Calculated properties

When InGa<sub>2</sub>AlP<sub>3</sub>N (space group Pmm2, no. 25) is calculated with r2SCAN, the mean separation ⟨d⟩ between phosphorus and its 4 closest neighbors is 2.399 Å.
We ran r2SCAN on ordered InAs<sub>0.25</sub>P<sub>0.75</sub> (space group Cm, no. 8) and found that its mean separation ⟨d⟩ between phosphorus and its 4 closest neighbors is 2.567 Å and its mean separation ⟨d⟩ between arsenic and its 4 closest neighbors is 2.618 Å.
We ran HSE06 on In2Ga2AsP3 (space group C2) and found that its mean separation ⟨d⟩ between phosphorus and its 4 closest neighbors is 2.467 Å and its mean separation ⟨d⟩ between arsenic and its 4 closest neighbors is 2.535 Å.
When GaAlBSbP<sub>2</sub> (space group C2, no. 5) is calculated with r2SCAN, the mean separation ⟨d⟩ between phosphorus and its 4 closest neighbors is 2.266 Å and the mean separation ⟨d⟩ between antimony and its 4 closest neighbors is 2.513 Å.
When In<sub>4</sub>Ga<sub>2</sub>AsP<sub>3</sub>Sb<sub>2</sub> (space group P1, no. 1) is calculated with r2SCAN, the mean separation ⟨d⟩ between phosphorus and its 4 closest neighbors is 2.517 Å.
We ran r2SCAN on Mg<sub>2</sub>Ge<sub>2</sub>AsP<sub>3</sub> (space group C2, no. 5) and found that its mean separation ⟨d⟩ between phosphorus and its 4 closest neighbors is 2.440 Å and its mean separation ⟨d⟩ between arsenic and its 4 closest neighbors is 2.515 Å.